Simulation summary

GaPr₃Se₂ (C2/m) by r2SCAN → modulus of rigidity 36 GPa, tensile modulus 91 GPa